Relaxed structures from a DFT study of the reaction SiH2CH3* + H* → SiH2* + CH4(g) (elimination from an adsorbed fragment; the group's CH3 leaves with the other site's H) at two neighbouring rebonded atoms at a step's foot (Si-SiH2CH3 and Si-H) on otherwise H-covered Si(001)-2×1 with rebonded SB steps

They can include metastable forms and reference structures, such as a clean host or a free molecule. Learned potentials proposed many of the starting structures, and made any amorphous part.

A slab (CH96Si205), relaxed in r2SCAN+rVV10 with the first 128 atoms held:
302
Lattice="15.3748 0 0 0 30.7495 0 0 0 25" pbc="T T F"
H 1.922 0.789 6
H 5.766 0.789 6
H 9.609 0.789 6
H 13.453 0.789 6
H 1.922 3.055 6
H 5.766 3.055 6
H 9.609 3.055 6
H 13.453 3.055 6
H 1.922 4.633 6
H 5.766 4.633 6
H 9.609 4.633 6
H 13.453 4.633 6
H 1.922 6.899 6
H 5.766 6.899 6
H 9.609 6.899 6
H 13.453 6.899 6
H 1.922 8.476 6
H 5.766 8.476 6
H 9.609 8.476 6
H 13.453 8.476 6
H 1.922 10.742 6
H 5.766 10.742 6
H 9.609 10.742 6
H 13.453 10.742 6
H 1.922 12.32 6
H 5.766 12.32 6
H 9.609 12.32 6
H 13.453 12.32 6
H 1.922 14.586 6
H 5.766 14.586 6
H 9.609 14.586 6
H 13.453 14.586 6
H 1.922 16.164 6
H 5.766 16.164 6
H 9.609 16.164 6
H 13.453 16.164 6
H 1.922 18.43 6
H 5.766 18.43 6
H 9.609 18.43 6
H 13.453 18.43 6
H 1.922 20.007 6
H 5.766 20.007 6
H 9.609 20.007 6
H 13.453 20.007 6
H 1.922 22.273 6
H 5.766 22.273 6
H 9.609 22.273 6
H 13.453 22.273 6
H 1.922 23.851 6
H 5.766 23.851 6
H 9.609 23.851 6
H 13.453 23.851 6
H 1.922 26.117 6
H 5.766 26.117 6
H 9.609 26.117 6
H 13.453 26.117 6
H 1.922 27.695 6
H 5.766 27.695 6
H 9.609 27.695 6
H 13.453 27.695 6
H 1.922 29.961 6
H 5.766 29.961 6
H 9.609 29.961 6
H 13.453 29.961 6
Si 1.922 1.922 6.968
Si 5.766 1.922 6.968
Si 9.609 1.922 6.968
Si 13.453 1.922 6.968
Si 1.922 5.766 6.968
Si 5.766 5.766 6.968
Si 9.609 5.766 6.968
Si 13.453 5.766 6.968
Si 1.922 9.609 6.968
Si 5.766 9.609 6.968
Si 9.609 9.609 6.968
Si 13.453 9.609 6.968
Si 1.922 13.453 6.968
Si 5.766 13.453 6.968
Si 9.609 13.453 6.968
Si 13.453 13.453 6.968
Si 1.922 17.297 6.968
Si 5.766 17.297 6.968
Si 9.609 17.297 6.968
Si 13.453 17.297 6.968
Si 1.922 21.14 6.968
Si 5.766 21.14 6.968
Si 9.609 21.14 6.968
Si 13.453 21.14 6.968
Si 1.922 24.984 6.968
Si 5.766 24.984 6.968
Si 9.609 24.984 6.968
Si 13.453 24.984 6.968
Si 1.922 28.828 6.968
Si 5.766 28.828 6.968
Si 9.609 28.828 6.968
Si 13.453 28.828 6.968
Si 0 1.922 8.327
Si 3.844 1.922 8.327
Si 7.687 1.922 8.327
Si 11.531 1.922 8.327
Si 0 5.766 8.327
Si 3.844 5.766 8.327
Si 7.687 5.766 8.327
Si 11.531 5.766 8.327
Si 0 9.609 8.327
Si 3.844 9.609 8.327
Si 7.687 9.609 8.327
Si 11.531 9.609 8.327
Si 0 13.453 8.327
Si 3.844 13.453 8.327
Si 7.687 13.453 8.327
Si 11.531 13.453 8.327
Si 0 17.297 8.327
Si 3.844 17.297 8.327
Si 7.687 17.297 8.327
Si 11.531 17.297 8.327
Si 0 21.14 8.327
Si 3.844 21.14 8.327
Si 7.687 21.14 8.327
Si 11.531 21.14 8.327
Si 0 24.984 8.327
Si 3.844 24.984 8.327
Si 7.687 24.984 8.327
Si 11.531 24.984 8.327
Si 0 28.828 8.327
Si 3.844 28.828 8.327
Si 7.687 28.828 8.327
Si 11.531 28.828 8.327
Si 0 3.844 9.63
Si 3.844 3.844 9.63
Si 7.688 3.844 9.63
Si 11.531 3.844 9.63
Si 3.863 11.527 9.614
Si 7.668 11.527 9.615
Si 11.552 11.527 9.614
Si 15.355 11.526 9.616
Si 3.863 26.911 9.616
Si 7.668 26.911 9.616
Si 11.551 26.911 9.616
Si 15.355 26.911 9.616
Si 3.869 15.38 9.669
Si 7.662 15.38 9.669
Si 11.556 15.38 9.669
Si 15.35 15.38 9.669
Si 3.876 19.218 9.711
Si 7.654 19.218 9.711
Si 11.564 19.218 9.711
Si 15.342 19.218 9.711
Si 3.868 23.056 9.669
Si 7.662 23.056 9.669
Si 11.556 23.056 9.669
Si 15.35 23.056 9.669
Si 3.846 7.718 9.795
Si 7.686 7.718 9.794
Si 11.533 7.718 9.794
Si 15.373 7.718 9.795
Si 3.846 30.719 9.795
Si 7.686 30.719 9.795
Si 11.533 30.719 9.795
Si 15.373 30.719 9.795
Si 1.922 3.844 10.944
Si 5.766 3.845 10.945
Si 9.609 3.844 10.945
Si 13.453 3.844 10.944
Si 1.922 11.496 10.869
Si 9.61 11.497 10.865
Si 1.922 26.94 10.869
Si 9.609 26.94 10.869
Si 5.765 11.579 10.955
Si 13.453 11.579 10.958
Si 1.922 15.38 10.953
Si 9.609 15.38 10.953
Si 1.922 19.218 11.006
Si 9.609 19.218 11.006
Si 1.922 23.056 10.953
Si 9.609 23.056 10.953
Si 5.766 26.857 10.958
Si 13.453 26.857 10.958
Si 5.766 15.427 11.073
Si 13.453 15.427 11.073
Si 5.765 23.009 11.073
Si 13.453 23.008 11.073
Si 1.922 7.757 11.234
Si 5.766 7.778 11.245
Si 9.609 7.758 11.234
Si 13.453 7.777 11.245
Si 5.765 19.218 11.174
Si 13.453 19.218 11.174
Si 1.922 30.68 11.234
Si 5.766 30.66 11.245
Si 9.609 30.68 11.235
Si 13.453 30.659 11.245
Si 1.922 13.393 12.162
Si 9.611 13.391 12.159
Si 1.922 25.043 12.161
Si 9.609 25.043 12.161
Si 5.765 13.468 12.336
Si 13.453 13.469 12.339
Si 1.922 17.268 12.304
Si 9.609 17.268 12.304
Si 1.922 21.167 12.304
Si 9.609 21.167 12.304
Si 5.765 24.966 12.338
Si 13.453 24.966 12.338
Si 1.922 2.01 12.429
Si 5.766 2.004 12.427
Si 9.609 2.011 12.429
Si 13.453 2.004 12.427
Si 1.922 5.678 12.428
Si 5.766 5.685 12.427
Si 9.609 5.679 12.429
Si 13.453 5.684 12.426
Si 1.923 9.848 12.526
Si 9.603 9.851 12.52
Si 1.922 28.588 12.525
Si 9.609 28.588 12.525
Si 5.771 9.88 12.554
Si 13.452 9.878 12.559
Si 5.765 17.271 12.555
Si 13.453 17.271 12.556
Si 5.765 21.164 12.556
Si 13.453 21.164 12.556
Si 5.765 28.558 12.559
Si 13.453 28.557 12.559
Si -0.001 2.638 13.642
Si 3.845 2.639 13.642
Si 7.686 2.64 13.643
Si 11.533 2.639 13.642
Si 15.373 5.049 13.641
Si 3.846 5.05 13.642
Si 7.686 5.052 13.643
Si 11.532 5.05 13.642
Si 0.063 13.132 13.568
Si 3.782 13.13 13.567
Si 7.75 13.126 13.561
Si 11.468 13.13 13.567
Si 0.062 25.303 13.567
Si 3.781 25.303 13.567
Si 7.75 25.303 13.567
Si 11.469 25.303 13.567
Si 0.024 10.634 13.736
Si 3.825 10.631 13.735
Si 11.503 10.631 13.734
Si 0.023 27.802 13.736
Si 3.82 27.802 13.736
Si 7.711 27.802 13.736
Si 11.507 27.802 13.736
Si 7.711 10.616 13.758
Si 0.116 17.18 13.804
Si 3.728 17.18 13.803
Si 7.802 17.179 13.804
Si 11.415 17.178 13.804
Si 0.115 21.256 13.804
Si 3.728 21.256 13.804
Si 7.803 21.255 13.804
Si 11.415 21.255 13.804
Si 0.713 15.066 14.9
Si 3.133 15.066 14.899
Si 8.395 15.061 14.896
Si 10.816 15.064 14.9
Si 0.712 23.369 14.9
Si 3.132 23.369 14.9
Si 8.399 23.369 14.9
Si 10.819 23.369 14.9
H -0.001 2.113 15.039
H 3.845 2.113 15.04
H 7.686 2.113 15.04
H 11.532 2.113 15.039
H -0.001 5.576 15.039
H 3.844 5.577 15.04
H 7.686 5.579 15.041
H 11.532 5.576 15.04
Si 0.714 19.218 14.98
Si 3.129 19.218 14.98
Si 8.401 19.217 14.98
Si 10.816 19.217 14.98
H 0.039 10.142 15.146
H 3.808 10.142 15.146
H 11.49 10.143 15.145
H 0.039 28.293 15.146
H 3.804 28.293 15.146
H 7.727 28.293 15.146
H 11.492 28.293 15.146
Si 7.748 9.847 15.98
H 6.551 8.993 16.216
H 8.951 8.99 16.171
H 0.229 15.067 16.314
H 3.618 15.066 16.313
H 7.911 15.06 16.31
H 11.299 15.063 16.314
H 0.227 23.369 16.313
H 3.616 23.369 16.313
H 7.914 23.369 16.313
H 11.304 23.369 16.313
H 0.221 19.218 16.39
H 3.622 19.217 16.39
H 7.908 19.218 16.39
H 11.309 19.217 16.39
H 8.639 11.924 16.999
H 6.876 11.897 17.066
C 7.772 11.285 17.18
H 7.817 10.933 18.213

A slab (H92Si205), relaxed in r2SCAN+rVV10 with the first 128 atoms held:
297
Lattice="15.3748 0 0 0 30.7495 0 0 0 25" pbc="T T F"
H 1.922 0.789 6
H 5.766 0.789 6
H 9.609 0.789 6
H 13.453 0.789 6
H 1.922 3.055 6
H 5.766 3.055 6
H 9.609 3.055 6
H 13.453 3.055 6
H 1.922 4.633 6
H 5.766 4.633 6
H 9.609 4.633 6
H 13.453 4.633 6
H 1.922 6.899 6
H 5.766 6.899 6
H 9.609 6.899 6
H 13.453 6.899 6
H 1.922 8.476 6
H 5.766 8.476 6
H 9.609 8.476 6
H 13.453 8.476 6
H 1.922 10.742 6
H 5.766 10.742 6
H 9.609 10.742 6
H 13.453 10.742 6
H 1.922 12.32 6
H 5.766 12.32 6
H 9.609 12.32 6
H 13.453 12.32 6
H 1.922 14.586 6
H 5.766 14.586 6
H 9.609 14.586 6
H 13.453 14.586 6
H 1.922 16.164 6
H 5.766 16.164 6
H 9.609 16.164 6
H 13.453 16.164 6
H 1.922 18.43 6
H 5.766 18.43 6
H 9.609 18.43 6
H 13.453 18.43 6
H 1.922 20.007 6
H 5.766 20.007 6
H 9.609 20.007 6
H 13.453 20.007 6
H 1.922 22.273 6
H 5.766 22.273 6
H 9.609 22.273 6
H 13.453 22.273 6
H 1.922 23.851 6
H 5.766 23.851 6
H 9.609 23.851 6
H 13.453 23.851 6
H 1.922 26.117 6
H 5.766 26.117 6
H 9.609 26.117 6
H 13.453 26.117 6
H 1.922 27.695 6
H 5.766 27.695 6
H 9.609 27.695 6
H 13.453 27.695 6
H 1.922 29.961 6
H 5.766 29.961 6
H 9.609 29.961 6
H 13.453 29.961 6
Si 1.922 1.922 6.968
Si 5.766 1.922 6.968
Si 9.609 1.922 6.968
Si 13.453 1.922 6.968
Si 1.922 5.766 6.968
Si 5.766 5.766 6.968
Si 9.609 5.766 6.968
Si 13.453 5.766 6.968
Si 1.922 9.609 6.968
Si 5.766 9.609 6.968
Si 9.609 9.609 6.968
Si 13.453 9.609 6.968
Si 1.922 13.453 6.968
Si 5.766 13.453 6.968
Si 9.609 13.453 6.968
Si 13.453 13.453 6.968
Si 1.922 17.297 6.968
Si 5.766 17.297 6.968
Si 9.609 17.297 6.968
Si 13.453 17.297 6.968
Si 1.922 21.14 6.968
Si 5.766 21.14 6.968
Si 9.609 21.14 6.968
Si 13.453 21.14 6.968
Si 1.922 24.984 6.968
Si 5.766 24.984 6.968
Si 9.609 24.984 6.968
Si 13.453 24.984 6.968
Si 1.922 28.828 6.968
Si 5.766 28.828 6.968
Si 9.609 28.828 6.968
Si 13.453 28.828 6.968
Si 0 1.922 8.327
Si 3.844 1.922 8.327
Si 7.687 1.922 8.327
Si 11.531 1.922 8.327
Si 0 5.766 8.327
Si 3.844 5.766 8.327
Si 7.687 5.766 8.327
Si 11.531 5.766 8.327
Si 0 9.609 8.327
Si 3.844 9.609 8.327
Si 7.687 9.609 8.327
Si 11.531 9.609 8.327
Si 0 13.453 8.327
Si 3.844 13.453 8.327
Si 7.687 13.453 8.327
Si 11.531 13.453 8.327
Si 0 17.297 8.327
Si 3.844 17.297 8.327
Si 7.687 17.297 8.327
Si 11.531 17.297 8.327
Si 0 21.14 8.327
Si 3.844 21.14 8.327
Si 7.687 21.14 8.327
Si 11.531 21.14 8.327
Si 0 24.984 8.327
Si 3.844 24.984 8.327
Si 7.687 24.984 8.327
Si 11.531 24.984 8.327
Si 0 28.828 8.327
Si 3.844 28.828 8.327
Si 7.687 28.828 8.327
Si 11.531 28.828 8.327
Si 0 3.843 9.629
Si 3.842 3.842 9.629
Si 7.687 3.841 9.629
Si 11.532 3.842 9.629
Si 3.888 11.529 9.639
Si 7.669 11.524 9.628
Si 11.514 11.528 9.646
Si 15.348 11.528 9.619
Si 3.864 26.911 9.615
Si 7.669 26.911 9.614
Si 11.553 26.912 9.614
Si 15.358 26.911 9.615
Si 3.871 15.382 9.673
Si 7.663 15.38 9.676
Si 11.547 15.381 9.677
Si 15.349 15.38 9.672
Si 3.878 19.222 9.708
Si 7.657 19.222 9.709
Si 11.574 19.225 9.703
Si 15.349 19.221 9.708
Si 3.87 23.058 9.667
Si 7.664 23.058 9.667
Si 11.562 23.059 9.665
Si 15.355 23.058 9.667
Si 3.816 7.699 9.762
Si 7.682 7.707 9.782
Si 11.553 7.701 9.764
Si 15.368 7.716 9.794
Si -0.001 30.719 9.793
Si 3.846 30.72 9.794
Si 7.686 30.72 9.794
Si 11.534 30.72 9.793
Si 1.921 3.841 10.944
Si 5.763 3.828 10.941
Si 9.61 3.828 10.941
Si 13.453 3.842 10.944
Si 1.924 11.497 10.864
Si 9.57 11.494 10.947
Si 9.615 23.072 10.943
Si 1.924 26.941 10.869
Si 9.612 26.948 10.865
Si 5.803 11.57 11.012
Si 13.435 11.587 10.965
Si 1.923 15.379 10.957
Si 9.602 15.379 10.977
Si 1.927 19.22 11.007
Si 9.621 19.242 10.99
Si 1.925 23.058 10.953
Si 5.766 26.861 10.956
Si 13.456 26.863 10.956
Si 5.766 15.427 11.086
Si 13.449 15.435 11.078
Si 5.767 23.019 11.07
Si 13.459 23.019 11.068
Si 5.719 7.72 11.179
Si 9.645 7.702 11.174
Si 1.914 7.752 11.229
Si 13.449 7.774 11.243
Si 5.766 19.232 11.17
Si 13.462 19.233 11.167
Si 1.922 30.679 11.232
Si 5.765 30.659 11.243
Si 9.61 30.681 11.231
Si 13.454 30.662 11.242
Si 1.92 13.388 12.165
Si 9.573 13.41 12.241
Si 1.926 25.045 12.162
Si 9.614 25.055 12.157
Si 1.93 17.27 12.305
Si 9.626 17.307 12.293
Si 1.929 21.17 12.304
Si 9.619 21.193 12.295
Si 5.77 24.975 12.339
Si 13.459 24.975 12.335
Si 1.92 2.007 12.428
Si 5.765 1.997 12.429
Si 9.609 2.004 12.431
Si 13.453 2.003 12.425
Si 1.919 5.674 12.428
Si 5.756 5.668 12.412
Si 9.614 5.661 12.414
Si 13.451 5.682 12.426
Si 5.77 13.483 12.393
Si 13.443 13.479 12.351
Si 5.702 9.749 12.497
Si 9.64 9.714 12.494
Si 1.907 9.845 12.517
Si 13.468 17.294 12.548
Si 1.924 28.59 12.524
Si 9.613 28.598 12.519
Si 13.438 9.876 12.562
Si 5.771 17.295 12.558
Si 5.771 21.181 12.556
Si 13.463 21.179 12.55
Si 5.765 28.563 12.555
Si 13.457 28.564 12.556
Si 3.843 2.633 13.642
Si 7.685 2.643 13.639
Si 11.533 2.634 13.641
Si 15.372 2.637 13.642
Si 3.842 5.043 13.64
Si 11.531 5.044 13.64
Si 15.371 5.048 13.641
Si 7.684 5.058 13.627
Si 0.057 13.133 13.57
Si 3.771 13.113 13.581
Si 11.458 13.176 13.6
Si 0.067 25.308 13.567
Si 3.785 25.308 13.568
Si 7.755 25.334 13.562
Si 11.475 25.322 13.561
Si 0.013 10.633 13.734
Si 3.813 10.596 13.73
Si 11.485 10.641 13.706
Si 7.738 13.513 13.706
Si 0.026 27.806 13.735
Si 3.822 27.806 13.735
Si 7.714 27.821 13.73
Si 11.511 27.815 13.731
Si 7.67 9.787 13.751
Si 0.123 17.188 13.803
Si 3.734 17.182 13.809
Si 11.436 17.241 13.793
Si 7.821 17.371 13.792
Si 0.122 21.263 13.803
Si 3.734 21.262 13.805
Si 7.813 21.338 13.793
Si 11.428 21.296 13.793
Si 0.709 15.07 14.9
Si 3.129 15.062 14.905
Si 10.847 15.166 14.926
Si 0.716 23.375 14.901
Si 3.137 23.375 14.902
Si 8.41 23.425 14.899
Si 10.829 23.403 14.9
H 3.841 2.107 15.04
H 7.685 2.124 15.04
H 11.534 2.107 15.039
H 15.373 2.112 15.04
H 3.849 5.575 15.035
H 7.685 5.587 15.023
H 11.524 5.574 15.035
H 15.373 5.575 15.039
Si 8.437 15.392 14.952
Si 0.719 19.225 14.981
Si 3.133 19.223 14.982
Si 10.835 19.278 14.98
Si 8.423 19.352 14.984
H 0.037 10.14 15.143
H 3.801 10.096 15.136
Si 7.729 11.65 15.136
H 0.041 28.298 15.145
H 3.807 28.299 15.144
H 7.73 28.312 15.14
H 11.494 28.305 15.141
H 6.531 11.72 16.02
H 8.952 11.655 15.99
H 0.223 15.073 16.312
H 3.61 15.065 16.32
H 11.36 15.174 16.329
H 0.231 23.372 16.314
H 3.62 23.374 16.316
H 7.917 23.404 16.309
H 11.32 23.394 16.311
H 7.933 15.329 16.357
H 0.224 19.224 16.391
H 3.625 19.224 16.393
H 7.913 19.306 16.387
H 11.339 19.269 16.387
